Simulation summary

Ag<sub>4</sub>Se<sub>2</sub>F [Cmcm] was studied in r2SCAN meta-GGA, where its wavelength at the reflectance minimum equals 600 nm and its R<sub>min</sub> at the reflectivity dip equals 19 %.

intermetallic ZrTiGa [P4/nmm] was studied in r2SCAN meta-GGA, where its wavelength at the reflectance minimum equals 480 nm and its R<sub>min</sub> at the reflectivity dip equals 46 %.

Within r2SCAN meta-GGA, intermetallic RhPdZnSn [I-4m2] is found to have a wavelength at the reflectance minimum of 530 nm and a R<sub>min</sub> at the reflectivity dip of 39 %.

intermetallic LaMgBi<sub>2</sub> [P4/nmm] was studied in r²SCAN+rVV10, where its wavelength at the reflectance minimum equals 650 nm and its R<sub>min</sub> at the reflectivity dip equals 38 %.

Within r2SCAN meta-GGA, Co<sub>6</sub>AlGe (cobalt aluminum germanide) [P4/mmm] is found to have a wavelength at the reflectance minimum of 550 nm and a R<sub>min</sub> at the reflectivity dip of 50 %.

NbNiAs<sub>2</sub> (niobium nickel arsenide) [Pnma] was studied in r2SCAN meta-GGA, where its wavelength at the reflectance minimum equals 440 nm and its R<sub>min</sub> at the reflectivity dip equals 43 %.

LaAuH (lanthanum gold hydride) [P4/nmm] was studied in r2SCAN meta-GGA, where its wavelength at the reflectance minimum equals 550 nm and its R<sub>min</sub> at the reflectivity dip equals 30 %.

Within r2SCAN meta-GGA, intermetallic CaAuGaAl<sub>2</sub> [I4mm] is found to have a wavelength at the reflectance minimum of 720 nm and a R<sub>min</sub> at the reflectivity dip of 47 %.